According to rev-vdW-DF2, Nb in place of one Mo atom 1.2 Å below the Si-terminated hexagonal MoSi2(10-11) surface (remark: this method missed its lab check on pure metals) has a substitution energy (Nb taken from solid Nb, Mo returned to solid Mo) of -0.14 eV and a segregation energy (from the like site 4.6 Å deep, negative if this site is favored) of 0.05 eV.